Computed values

Calculations on the etch step (*N)3Si(NH2) + HF(g) → (*N)2SiF(NH2) + *NH (HF breaking the Si-N back bond) on NH2/NH-terminated β-Si3N4(10-10) (4.5 NH2/nm², 4.5 NH/nm²) (cell area 1.32 nm²) with r2SCAN+rVV10 yield a highest occupied level of the slab relative to the vacuum level before reaction of -4.84 eV, a slab conduction band minimum (CBM) including surface states, relative to vacuum, before reaction of -0.72 eV and an outward dipole moment of the cell at the TS relative to the unreacted surface of -0.28 e Å.
With r2SCAN+rVV10, we obtain for the etch step *Cu + *OH + HBr(g) → *Cu-Br + H2O(g) (HBr turning OH into H2O; once the site has reacted with 1 HBr) on pristine Cu2O(111) (cell area 1.24 nm²) (remark: the surface is metastable, as it has a lower form) a highest occupied level of the slab relative to the vacuum level before reaction of -5.23 eV, a slab conduction band minimum (CBM) including surface states, relative to vacuum, before reaction of -4.40 eV, an E_HOMO of the reacted slab (E_vac = 0, any gas product removed) of -5.32 eV and a slab LUMO energy vs. vacuum after reaction, with any gas-phase product removed of -5.02 eV.
Calculations on the etch step (*O)3Si(OH) + HCl(g) → (*O)2SiCl(OH) + *OH (HCl breaking the Si-O back bond) on α-quartz SiO2 (10-10) slab, vicinal silanol coverage 7.6 nm⁻² (cell area 1.31 nm²) with r2SCAN+rVV10 yield a highest occupied level of the slab relative to the vacuum level before reaction of -8.50 eV, a slab conduction band minimum (CBM) including surface states, relative to vacuum, before reaction of -2.06 eV and an outward dipole moment of the cell at the TS relative to the unreacted surface of -0.21 e Å.
With r2SCAN+rVV10, we obtain for the etch step (*Ge)2(*SiH)Ge• + HF(g) → (*Ge)2(*SiH)GeF + H(g) (the dangling bond taking F from HF) on (100) surface of Si0.5Ge0.5 in the 2×1 reconstruction with one H at each end of every dimer (cell area 1.22 nm²) (remark: its k-points omit Γ, so the gap may be too wide; one random arrangement of the alloy) a highest occupied level of the slab relative to the vacuum level before reaction of -5.01 eV, a slab conduction band minimum (CBM) including surface states, relative to vacuum, before reaction of -4.12 eV, an E_HOMO of the reacted slab (E_vac = 0, any gas product removed) of -5.38 eV and a slab LUMO energy vs. vacuum after reaction, with any gas-phase product removed of -3.73 eV.
Calculations on the reaction WF6 → WF5* + F* (dissociative adsorption) on bare surface of amorphous InGaZnO4 (cell area 1.16 nm²) with r2SCAN+rVV10 (remark: one patch of a glass that a learned potential made) yield a highest occupied level of the slab relative to the vacuum level before the reaction of -7.24 eV and a lowest unoccupied orbital energy of the unreacted slab on the vacuum scale of -5.32 eV.
With r2SCAN+rVV10, we obtain for the etch step F2(g) → F (on a further Si) + F (on the site's neighbour Si), with the surface's Si-Si parted (the first reaction of F2 near the Si-Si chain bond of (*Si)(*SiF)2SiF) on Si(110), with one F on each top Si atom (1.25 nm² cell) (remark: its k-points omit Γ, so the gap may be too wide) a highest occupied level of the slab relative to the vacuum level before reaction of -7.01 eV and a slab conduction band minimum (CBM) including surface states, relative to vacuum, before reaction of -5.02 eV.
With r2SCAN+rVV10, we obtain for the etch step F2(g) → F (on 2 La and 1 O) + F (on 3 La), with the surface's La-O formed (F2 breaking its F-F bond) on bare (0001) surface of hexagonal La2O3 (cell area 1.20 nm²) a highest occupied level of the slab relative to the vacuum level before reaction of -5.80 eV, a slab conduction band minimum (CBM) including surface states, relative to vacuum, before reaction of -1.34 eV and a μ⊥(products adsorbed) − μ⊥(initial surface) per cell, positive toward the vacuum of -0.11 e Å.
Calculations on the reaction SiCl2(g) + CH3* → CH2(SiHCl2)* (insertion in a surface bond) at a surface Si atom on otherwise hydrogen-covered (11-20) face of 4H-SiC (an adjacent C capped with H, A_cell = 1.07 nm²) with r2SCAN+rVV10 (remark: its k-points omit Γ, so the gap may be too wide) yield a highest occupied level of the slab relative to the vacuum level before the reaction of -5.49 eV and a lowest unoccupied orbital energy of the unreacted slab on the vacuum scale of -1.54 eV.
With r2SCAN+rVV10, we obtain for the etch step (*Ge)SiH2Cl + H2O(g) → *GeH + SiH2Cl(OH)(g) (H2O breaking the last Si-Ge back bond) on Ge(111), with one H on each top Ge atom (1.25 nm² cell) (remark: its k-points omit Γ, so the gap may be too wide) a highest occupied level of the slab relative to the vacuum level before reaction of -4.82 eV, a slab conduction band minimum (CBM) including surface states, relative to vacuum, before reaction of -3.33 eV and an E_HOMO of the reacted slab (E_vac = 0, any gas product removed) of -4.69 eV.
Calculations on the reaction Cl* + H* → HCl(g) (recombinative desorption) at the two atoms of one dimer (Ga-Cl and P-H) on GaP(001) in its 2×4 mixed-dimer structure, otherwise bare (cell area 2.36 nm²) with r2SCAN+rVV10 (remark: its k-points omit Γ, so the gap may be too wide) yield a highest occupied level of the slab relative to the vacuum level before the reaction of -5.22 eV, a lowest unoccupied orbital energy of the unreacted slab on the vacuum scale of -3.76 eV, a post-reaction HOMO level of the slab relative to E_vac (any gaseous by-product removed) of -4.89 eV and an E_LUMO of the reacted slab vs. vacuum (any gas-phase product removed) of -3.42 eV.
Calculations on the reaction NH2(g) + H* → NH3(g) (abstraction by a radical) at a surface N atom on H-covered AlN(000-1) (H on three top atoms in four, 1.00 nm² cell) with r2SCAN+rVV10 (remark: its k-points omit Γ, so the gap may be too wide) yield a highest occupied level of the slab relative to the vacuum level before the reaction of -4.28 eV, a lowest unoccupied orbital energy of the unreacted slab on the vacuum scale of -0.69 eV and a post-reaction HOMO level of the slab relative to E_vac (any gaseous by-product removed) of -4.45 eV.
With r2SCAN+rVV10, we obtain for the reaction H2O(g) + Cl* → OH* + HCl(g) (exchange with a surface group; the molecule's H atom bonds to the surface group's Cl atom, and the rest of the molecule stays on the surface) at a surface Ga atom on (11-20)-oriented GaN surface, otherwise free of adsorbates (an adjacent N capped with H, A_cell = 1.14 nm²) (remark: its k-points omit Γ, so the gap may be too wide) a highest occupied level of the slab relative to the vacuum level before the reaction of -6.31 eV, a lowest unoccupied orbital energy of the unreacted slab on the vacuum scale of -3.51 eV, a post-reaction HOMO level of the slab relative to E_vac (any gaseous by-product removed) of -6.08 eV and an E_LUMO of the reacted slab vs. vacuum (any gas-phase product removed) of -3.36 eV.
Calculations on the etch step *Ta + *OH + HI(g) → *Ta-I + H2O(g) (HI turning OH into H2O) on a-Ta2O5 with 4.7 surface OH sites per nm² (one Ta whose initial Ta–O distances are 1.86, 1.90, 1.93, 1.97, 2.16, 2.17 Å, in a 1.27 nm² cell) with r2SCAN+rVV10 (remark: one patch of a glass that a learned potential made; the surface is metastable, as it has a lower form) yield a highest occupied level of the slab relative to the vacuum level before reaction of -6.64 eV, a slab conduction band minimum (CBM) including surface states, relative to vacuum, before reaction of -2.91 eV, an E_HOMO of the reacted slab (E_vac = 0, any gas product removed) of -6.75 eV and a slab LUMO energy vs. vacuum after reaction, with any gas-phase product removed of -3.58 eV.
With r2SCAN+rVV10, we obtain for the reaction O-AlMe(OiPr)* + O → O-AlMe(OCMe2)* + OH (hydrogen abstraction by a radical; following O-H* + AlMe2(OiPr) → O-AlMe(OiPr)* + CH4; the grafted Al is bonded to one O and one OH of the surface) on hydroxylated α-Al2O3(0001) surface bearing 15.3 bridging OH per nm² (cell area 1.37 nm²) a highest occupied level of the slab relative to the vacuum level before the reaction of -5.76 eV and a lowest unoccupied orbital energy of the unreacted slab on the vacuum scale of -0.89 eV.
With r2SCAN+rVV10, we obtain for the etch step SOCl2(g) → Cl (on 1 Ge) + SOCl (on 1 Ge and 1 O) (SOCl2 breaking its S-Cl bond) on bare rutile GeO2(110) (1.07 nm² cell) (remark: sensitive to the slab's thickness) a highest occupied level of the slab relative to the vacuum level before reaction of -8.28 eV, a slab conduction band minimum (CBM) including surface states, relative to vacuum, before reaction of -6.02 eV and an outward dipole moment of the cell at the TS relative to the unreacted surface of 0.23 e Å.